r2SCAN + SOC run on GaGeSe (space group R-3m) (remark: The undoped crystal's own electrons and holes change the coefficient by 10 μV/K or more up to 10¹⁸ per cm³ at 900 K, and the second set's often at heavier doping and lower temperature too. Those values hang on the gap, and on giving electrons and holes the same relaxation time. r2SCAN usually makes a gap too narrow. HSE06 gives these bands a gap of 0.98 eV) finished: intrinsic Seebeck coefficient at 600 K = -260 uV/K, intrinsic Seebeck coefficient at 900 K = -193 uV/K
HSE06 + SOC run on Ba4Nb2O9 (space group P63/m), holes (remark: The holes are so heavy that they may hop rather than move in bands, which the calculation assumes) finished: maximum S²σ/τ at 300 K = 11 ×10¹⁰ W/(m K² s), maximum S²σ/τ at 600 K = 13 ×10¹⁰ W/(m K² s), maximum S²σ/τ at 900 K = 13 ×10¹⁰ W/(m K² s)